First-principles data

formula	space group	method	computed Eg [eV]
BaSiClF5	I4mm	rSCAN	6.08